Computed values

Task: estimate the rev-vdW-DF2 result for F absorbed interstitially just under the Si-terminated TaSi₂(10-12) surface (1.0 F atoms/nm², most stable site up to 2.15 Å deep) (remark: a host atom moved far off its site).
Answer: smallest of the three fluorine vibration frequencies in the rigid-lattice approximation 256 1/cm, F vibrational frequency (second highest of three modes, frozen lattice) 267 1/cm and largest of the three fluorine vibration frequencies in the rigid-lattice approximation 376 1/cm

Q: What does r2SCAN give for an added fluorine atom in amorphous Ti₄₂Si₈N₅₀ (in one cell, at the most stable site, with nearby atoms Ti 2.10, Ti 2.17, Ti 2.17, Ti 2.46 Å away) (remark: a most stable site has a host atom moved to another place, and a lower one may have been missed; a learned potential made the glass)?
A: The lowest of the three local vibrational mode (LVM) frequencies of F in the frozen host is 221 1/cm, the second-highest of the three vibrational frequencies of F in the frozen host is 317 1/cm and the highest of the three local vibrational mode (LVM) frequencies of F in the frozen host is 365 1/cm.

Q: What does r2SCAN give for an added fluorine atom in amorphous WSi₂ (in one cell, at the highest saddle of the easiest endless path, with nearby atoms Si 1.76, Si 1.98, W 2.45 Å away) (remark: a learned potential made the glass; no mode is imaginary here, as the unstable one also moves the host)?
A: The lowest of the three local vibrational mode (LVM) frequencies of F in the frozen host is 95 1/cm, the second-highest of the three vibrational frequencies of F in the frozen host is 269 1/cm and the highest of the three local vibrational mode (LVM) frequencies of F in the frozen host is 347 1/cm.

Q: What does rev-vdW-DF2 give for atomic F on the Al-terminated γ-TiAl(110) surface (indices of the four-atom cell, 1.5 F atoms/nm², most stable site)?
A: The smallest of the three fluorine vibration frequencies in the rigid-lattice approximation is 110 1/cm, the F vibrational frequency (second highest of three modes, frozen lattice) is 240 1/cm and the largest of the three fluorine vibration frequencies in the rigid-lattice approximation is 342 1/cm.

Task: estimate the rev-vdW-DF2 result for the surface-bound F atom on a slab of IrAl(110) with Al and Ir in the top layer (the most weakly bound atom of an adsorbed layer of 9.8 F atoms/nm² (5 per cell), with the others left on the surface, most stable site) (remark: the layer reconstructs the surface, and other reconstructions may be lower).
Answer: smallest of the three fluorine vibration frequencies in the rigid-lattice approximation 91 1/cm, F vibrational frequency (second highest of three modes, frozen lattice) 195 1/cm and largest of the three fluorine vibration frequencies in the rigid-lattice approximation 446 1/cm

Task: estimate the rev-vdW-DF2 result for F absorbed interstitially just under the (111) surface of Al (2.0 F atoms/nm², most stable site up to 2.15 Å deep).
Answer: smallest of the three fluorine vibration frequencies in the rigid-lattice approximation 157 1/cm, F vibrational frequency (second highest of three modes, frozen lattice) 169 1/cm and largest of the three fluorine vibration frequencies in the rigid-lattice approximation 177 1/cm

Q: What does rev-vdW-DF2 give for subsurface interstitial F under the Si-terminated tetragonal MoSi2(112) surface (1.2 F atoms/nm², most stable site 2.15 to 4.3 Å deep)?
A: The smallest of the three fluorine vibration frequencies in the rigid-lattice approximation is 327 1/cm, the F vibrational frequency (second highest of three modes, frozen lattice) is 378 1/cm and the largest of the three fluorine vibration frequencies in the rigid-lattice approximation is 399 1/cm.

Task: estimate the rev-vdW-DF2 result for the TS for inward diffusion of F at Si-terminated CoSi₂(111) (the most weakly bound atom of an adsorbed layer of 4.0 F atoms/nm² (2 per cell), with the others left on the surface, between its most stable site on the surface and that up to 2.58 Å deep).
Answer: frozen-host vibration frequency of the fluorine atom for the softer of its two modes transverse to the path 240 1/cm and higher frequency of the two F modes orthogonal to the reaction coordinate in a rigid host 285 1/cm

Q: What does r2SCAN give for an added fluorine atom in amorphous WN (in one cell, at the most stable site, with nearby atoms W 2.04, W 2.04, N 2.32, N 2.34 Å away) (remark: a learned potential made the glass)?
A: The lowest of the three local vibrational mode (LVM) frequencies of F in the frozen host is 278 1/cm, the second-highest of the three vibrational frequencies of F in the frozen host is 319 1/cm and the highest of the three local vibrational mode (LVM) frequencies of F in the frozen host is 586 1/cm.

Q: What does r2SCAN give for an added fluorine atom in amorphous Ta₃₆Si₁₄N₅₀ (in one cell, at the most stable site, with nearby atoms Ta 2.05, Ta 2.19, N 2.42 Å away) (remark: a learned potential made the glass)?
A: The lowest of the three local vibrational mode (LVM) frequencies of F in the frozen host is 280 1/cm, the second-highest of the three vibrational frequencies of F in the frozen host is 357 1/cm and the highest of the three local vibrational mode (LVM) frequencies of F in the frozen host is 480 1/cm.

Task: estimate the r2SCAN result for an added fluorine atom in amorphous MoN (in one cell, at the highest saddle of the easiest endless path, with nearby atoms Mo 2.06, Mo 2.07, Mo 2.14, N 2.21, N 2.23, N 2.33, Mo 2.51 Å away) (remark: a learned potential made the glass; no mode is imaginary here, as the unstable one also moves the host).
Answer: lowest of the three local vibrational mode (LVM) frequencies of F in the frozen host 242 1/cm, second-highest of the three vibrational frequencies of F in the frozen host 460 1/cm and highest of the three local vibrational mode (LVM) frequencies of F in the frozen host 597 1/cm

Task: estimate the rev-vdW-DF2 result for Si-terminated C54-TiSi₂(111) with subsurface interstitial F (axes a < b < c, 1.5 F atoms/nm², most stable site 2.15 to 4.3 Å deep) (remark: the clean surface is partly reconstructed; a host atom moved far off its site).
Answer: smallest of the three fluorine vibration frequencies in the rigid-lattice approximation 229 1/cm, F vibrational frequency (second highest of three modes, frozen lattice) 308 1/cm and largest of the three fluorine vibration frequencies in the rigid-lattice approximation 348 1/cm

Task: estimate the r2SCAN result for an extra F atom in amorphous Ti35Al15N50 (in one cell, at the highest saddle of the easiest endless path, with nearby atoms Ti 1.91, Al 1.93, Ti 2.41 Å away) (remark: a learned potential made the glass; no mode is imaginary here, as the unstable one also moves the host).
Answer: lowest of the three local vibrational mode (LVM) frequencies of F in the frozen host 33 1/cm, second-highest of the three vibrational frequencies of F in the frozen host 379 1/cm and highest of the three local vibrational mode (LVM) frequencies of F in the frozen host 550 1/cm

Task: estimate the rev-vdW-DF2 result for the atomic F adsorbate on the Si-terminated NiSi₂ (111) facet (2.0 F atoms/nm², most stable site).
Answer: smallest of the three fluorine vibration frequencies in the rigid-lattice approximation 86 1/cm, F vibrational frequency (second highest of three modes, frozen lattice) 98 1/cm and largest of the three fluorine vibration frequencies in the rigid-lattice approximation 611 1/cm

Task: estimate the rev-vdW-DF2 result for Cu(111) with F at the transition state for inward diffusion (2.0 F atoms/nm², between its most stable site up to 2.15 Å deep and that 2.15 to 4.3 Å deep) (remark: the saddle leads to a state with a displaced host atom).
Answer: frozen-host vibration frequency of the fluorine atom for the softer of its two modes transverse to the path 268 1/cm and higher frequency of the two F modes orthogonal to the reaction coordinate in a rigid host 302 1/cm